Calculated properties

| Formula | Space group | System | Method | Remark | Result | measured |
|---|---|---|---|---|---|---|
| Ge2V2Te5 | P-3m1 | - | rVV10 | - | average DOS within approximately ±0.2 eV of the Fermi level 0.832 states/eV per atom; spin polarisation of the electronic states near the Fermi level 94.90 %; maximum atom-resolved spin moment 2.030 Bohr magnetons | - |
| MnCoS | F-43m | - | DFT-PBEsol | without LO-TO splitting | highest Γ-point phonon frequency 283 cm⁻¹ | - |
| Nb2C | Pnma | +0.75% biaxial strain in the (001) plane | DFT-PBEsol | - | lattice parameter a 10.93 angstrom; b-axis length 3.091 angstrom; lattice parameter c 4.916 angstrom; D_calc 7.908 g/cm^3; mean nearest-neighbour distance 2.170 angstrom; distance from carbon to the closest atom in its first coordination shell 2.169 angstrom | unstrained Nb2C (hexagonal close-packed L'3, P63/mmc): density = 7.796 g/cm³ (x-ray) |
| PtAgCu2 | R-3m | - | DFT-PBEsol | - | mean atomic volume 13.7 Å³/atom | - |
| SiPb | I-4m2 | - | SevenNet-l3i5 (machine-learned potential) | doubtful: the cell is unstable against strain in DFT | bulk modulus B 51 GPa | - |
| CuMnSe2O6 | P21/c | - | PBE+U | - | magnetization M 0.40 Bohr magnetons per atom | - |
| TaSiCSn | Pmm2 | pressure: 10 GPa | DFT-r2SCAN | - | lattice parameter a 2.915 angstrom; b-axis length 2.988 angstrom; lattice parameter c 7.235 angstrom; D_calc 8.953 g/cm^3; mean nearest-neighbour distance 2.102 angstrom; distance from tantalum to the closest atom in its first coordination shell 2.643 angstrom | - |
| CrHfF6 | Fm-3m | - | DFT (LDA) | doubtful: it includes the strain energy of another functional's geometry | formation enthalpy -3.34 eV atom⁻¹ | - |
| NbSiC2 | P-4m2 | - | DFT-PBE | - | mean atomic volume 12.5 Å³/atom | - |
| GaTe | - | sheet | DFT-PBE | - | conduction band minimum below the vacuum level 3.89 eV | - |
| MAX-phase Cr2CGe | - | - | rSCAN | - | formation enthalpy 0.04 eV atom⁻¹ | - |
| antifluorite disodium selenide | - | (110)-plane biaxial strain: +1% | DFT-PBEsol | - | lowest zone-center optical phonon frequency (negative if imaginary) 152.9 cm⁻¹; average high-frequency dielectric constant 3.973; orientationally averaged refractive index in the long-wavelength limit 1.993 | - |